DFT results

Q: What does PBEsol give for scandium indium aluminum oxide (ScInAl₂O₆) (R3, No. 146)?
A: The lattice constant a is 5.110 angstrom, the length of lattice vector c is 13.25 angstrom, the calculated density is 5.148 g cm⁻³ and the mean distance to the closest neighbouring atom is 1.925 angstrom.

Task: estimate the PBEsol result for Ti₂CoCu intermetallic (P4/mmm, No. 123).
Answer: density of states within about 0.2 eV of the Fermi energy 1.305 states/eV per atom and ⟨v_F⟩ 2.424 10⁵ m/s

Task: estimate the PBE result for Ru4Ge3Si (R3) (-2% biaxial strain in the (0001) plane).
Answer: volume 13.9 A^3/atom

Q: What does r2SCAN give for CrMnSe2 (P-3m1) (at 5 GPa) (remark: not the ground state)?
A: The net magnetic moment μ is 1.95 Bohr magnetons per atom.

Q: What does rev-vdW-DF2 give for cadmium tin oxide (CdSnO₂) (P4mm, No. 99)?
A: The calculated density is 6.274 g cm⁻³, the mean distance to the closest neighbouring atom is 2.224 angstrom, the lattice constant a is 3.973 angstrom, the length of lattice vector c is 4.411 angstrom and the average Cd-site bond length (4 nearest neighbors) is 2.235 angstrom.

Experimentally, HfO2 (monoclinic, P21/c) has a band gap of 5.7 eV.
Task: estimate the mBJ result for cubic HfO₂.
Answer: calculated bandgap 5.84 eV

Measurements on SiC (F-43m) find a smallest direct gap of 6.0 eV (cubic, 300 K).
Q: What does HSE06@PBE give for 3C-SiC?
A: The calculated E_g (direct) is 5.766 eV.

Q: What does PET-OMat-S (machine-learned potential) give for L12 ZrIr₃ (Pm3̄m, No. 221) (remark: without LO-TO splitting)?
A: The highest Γ-point phonon frequency is 199 cm⁻¹.

As measured, unstrained ZnSe (wurtzite, P63mc) has a band gap of 2.8 eV (300 K, direct).
Task: estimate the optB88-vdW result for wurtzite ZnSe (biaxial ε_∥ = +1%, (0001) plane).
Answer: calculated bandgap 1.15 eV

Q: What does PBE give for cadmium zinc tin oxide (CdZnSnO₄) (Pmma, No. 51)?
A: The volume is 13.3 A^3/atom.

Task: estimate the PBE+D3(BJ) result for PtS2 (P-3m1).
Answer: incompressibility 61 GPa

Task: estimate the SevenNet-0 (machine-learned potential) result for MnFePtNi₉ intermetallic (Amm2, No. 38) (biaxial ε_∥ = +2.4%, (001) plane).
Answer: elastic strain energy 11.87 meV per atom and mean in-plane normal stress in the tension-positive convention 6.869 GPa

Q: What does PBE0 give for HfSSe (P3m1, No. 156) (+3% biaxial strain in (0001), no Poisson relaxation)?
A: The calculated E_g (direct) is 3.043 eV.

Q: What does r2SCAN give for hafnium vanadium silicide (HfVSi₂) (R3̄m, No. 166)?
A: The volume is 15.4 A^3/atom.

Task: estimate the MACE-MPA-0 (machine-learned potential) result for Pt2CuAl (P4/mmm) (+3% uniaxial strain along [110]).
Answer: volume 14.2 A^3/atom

Task: estimate the Stillinger-Weber (force field) result for Cd₈S₃Te₅ (P3m1, No. 156) (+2% uniaxial deformation along [0001], cell otherwise fixed).
Answer: elastic strain energy 3.296 meV per atom and uniaxial stress (tension positive) 1.721 GPa

Q: What does PBEsol give for tetragonal SrZrO₃ (biaxial ε_∥ = +2.4%, (001) plane)?
A: The strain perpendicular to the (001) plane is -1.142 %.

Q: What does LDA give for B2 NiMn (Pm-3m)?
A: The net magnetic moment μ is 2.09 Bohr magnetons per atom.

Q: What does PBE give for InGaAl2O6 (R3) (-1.6% biaxial strain in the (0001) plane)?
A: The strain perpendicular to the (0001) plane is 1.083 %.

Q: What does LDA give for CoNiCu₂ intermetallic (P3m1, No. 156) (-2.4% biaxial strain in (0001), no Poisson relaxation)?
A: The net magnetic moment μ is 0.42 Bohr magnetons per atom.

Q: What does PBEsol give for sodium scandium copper oxide (NaSc₂CuO₄) (C2/m, No. 12)?
A: The calculated bandgap is 2.67 eV.

Q: What does MACE-MPA-0 (machine-learned potential) give for Co₅AgCu₂ intermetallic (Pm, No. 6) (+1.6% biaxial strain in (100), no Poisson relaxation)?
A: The elastic strain energy is 6.582 meV per atom and the mean in-plane normal stress in the tension-positive convention is 5.196 GPa.

Task: estimate the PBE result for SrZrGe₂Si₂ (Imm2, No. 44) (remark: doubtful).
Answer: length of lattice vector c 17.26 angstrom

Q: What does PBE give for GaAlNAs (Pmm2, No. 25) (ε_[100] = +1.5%, uniaxial) (remark: doubtful)?
A: The density of states within about 0.2 eV of the Fermi energy is 0.135 states/eV per atom.